Simulation summary

With HSE, we obtain for Ba₂Cl₂Se (space group P3̄m1) a computed least direct gap of 4.35 eV, a computed band gap with spin-orbit coupling of 4.16 eV and a computed least direct gap with spin-orbit coupling of 4.28 eV.
With r²SCAN, we obtain for AlSbTi₆ (space group Amm2) a net magnetic moment of 0.00 μB per atom.
Calculations on Br₆PbSn₂ (space group R3̄m) with r2SCAN+rVV10 yield a hole mass (in the ab plane) of 1.2 m_e and a hole mass (along c) of 28 m_e.
With r2SCAN + spin-orbit coupling, we obtain for O₃TeY₃ (space group R3̄) a valence spin splitting of 0.00 meV, a valence spin splitting coefficient α of 0.00 eV Å, a conduction spin splitting of 0.00 meV and a conduction spin splitting coefficient α of 0.00 eV Å.
Calculations on C₁₆H₁₂N₄O₂S (space group P1̄) with r2SCAN+rVV10 shifted to the HSE06 gap yield an onset of direct absorption at 10 per μm of 1.31 eV and an efficiency of an ideal solar cell 0.5 μm thick by direct absorption of 28.7 %.
Calculations on In₆NiY (space group P4/mmm) with r²SCAN yield a nearest neighbours (Ni–In) of 2.68 Å, a nearest neighbours (In–In) of 2.74 Å and a nearest neighbours (Y–In) of 3.40 Å.
With r²SCAN, we obtain for Mg2Ir2Si (space group Immm) a nearest neighbours (Ir–Si) of 2.33 Å and a nearest neighbours (Mg–Ir) of 2.81 Å.
With r²SCAN, we obtain for CaMg2Ir (space group Pnma) a width of hyperbolic range of 0.00 eV and a mean interband ε2 from 800 to 2500 nm of 35.